{"formula": "N vacancy with added F near the interface of h-BN on monolayer MoS2", "case": "1.8 Å into the h-BN from interface 1", "xc": "HSE06+D3(BJ)", "remark": "one site in one model; includes a wider rearrangement of the stack; not checked against measurements", "binding energy (positive if bound) relative to interstitial F 3.2 Å into the h-BN (Fermi level at the VBM of monolayer MoS2) [eV]": 5.20, "binding energy (positive if bound) relative to interstitial F 3.2 Å into the h-BN (Fermi level at mid-gap of monolayer MoS2) [eV]": 3.37}